When the (310) surface of Na2ZnF4 (Fd-3m) is calculated with r2SCAN, the E_vac − E_VBM is 6.66 eV.
We ran r2SCAN on the (110) surface of K2PdSi5S12 (I4/mcm) and found that its E_vac − E_VBM is 4.99 eV.
When the (114) surface plane of tetragonal beryllium palladium selenide (BePdSe2) (P42/mmc, No. 131) is calculated with r2SCAN, the E_vac − E_VBM is 5.88 eV.
We ran r2SCAN on the (112) surface plane of monoclinic calcium yttrium oxide (Ca9Y2O12) (C2/m, No. 12) and found that its E_vac − E_VBM is 4.24 eV.
When zinc-blende GaSb(110) is calculated with r²SCAN+rVV10, the E_vac − E_VBM is 4.68 eV. In experiments on it, the ionisation energy is 4.79 eV (single crystal, (110) face, 1x1 surface).
When monoclinic Br3OPa(20-1) (C2/m, No. 12) is calculated with r²SCAN+rVV10, the E_vac − E_VBM is 7.54 eV.
We ran r2SCAN on monoclinic AgCuS4SiZn(120) (P21/c, No. 14) and found that its E_vac − E_VBM is 5.08 eV.
We ran r2SCAN on the (110) surface plane of tetragonal thallium titanium oxide (Tl4TiO4) (I-4, No. 82) and found that its E_vac − E_VBM is 5.10 eV.
When the (100) surface of Li2BeSiSe4 (I-4) is calculated with r2SCAN, the E_vac − E_VBM is 6.19 eV.
When the (131) surface plane of monoclinic calcium copper oxide (Ca5CuO6) (C2/m, No. 12) is calculated with r²SCAN+U+rVV10, the E_vac − E_VBM is 4.13 eV.
We ran r2SCAN on the (001) surface of K2Li2CuGaSe4 (Ibam) and found that its E_vac − E_VBM is 2.61 eV.
We ran r2SCAN on cubic Mg27Se26Te(110) (F-43m, No. 216) and found that its E_vac − E_VBM is 6.35 eV.